Simulation summary

## Ca4Cu3AgTe4F4 (I-42m)
DFT (PBEsol) results
volume: 18.8 Å³ per atom